DFT results

Crystal, Space group, System, Functional, Transverse elastic wave velocity in the polycrystal [km/s], θD^el [K], experiment
rutile GeO2, P42/mnm, -1.5% biaxial strain in the (001) plane, PBEsol, 4.664, 736.7, "unstrained GeO2 (rutile, P42/mnm): transverse speed of sound 4.9 km/s (298 K); unstrained GeO2 (tetragonal, P42/mnm): Debye temperature 870 K"
ordered Cs₀.₅Rb₀.₅I, P4/mmm, -, PBEsol, 1.130, 100.3, -
MgScB4, Pmmm, -, PET-OMAD-S (machine-learned potential), 6.877, 1056, -
Cd2TeSe, Cm, -, PBEsol, 1.557, 165.9, -